Computed values

| crystal | system | functional | remark | computed Eg (counting any defect levels) [eV] |
|---|---|---|---|---|
| lanthanum-doped wurtzite Al0.67Sc0.33N (2.08% of cation sites) | stress-free, one quasi-random Al31Sc16LaN48 cell | HSE06 | this method missed its lab check | 4.46 |
| wurtzite-type Al0.67Sc0.33N with charge-balanced vacancy concentrations of 2.08% on the cation sublattice and 2.08% on the N sublattice | stress-free, one quasi-random Al31Sc16N47 cell | GGA-PBEsol | the same calculation in HSE06 missed its lab check | 1.41 |